Calculated properties

1. Ca2InPN4 [Pmn21]: LDA total magnetic moment per atom 0.00 μ_B/atom
2. SrAlSiH [P3m1]: r2SCAN+rVV10 total magnetic moment per atom 0.00 μ_B/atom
3. Cs2SmF5 [Pnma]: r²SCAN ΔHf -3.71 eV per atom
4. ZrZnAl2 [P4/mmm]: r²SCAN shear modulus μ 86 GPa, tensile modulus 205 GPa
5. SrGeO3 [Pm-3m], (310) surface: r²SCAN surface energy σ 1.24 J/m^2
6. DyNiSi [Pnma]: r²SCAN E_form of the lowest-energy stoichiometric antisite pair 1.46 eV
7. U2Al3Si [R-3m]: r2SCAN, from the Fermi surface mean plasma frequency 3.11 eV
8. ScMgB [P-3m1]: r2SCAN+rVV10 total magnetic moment per atom 0.00 μ_B/atom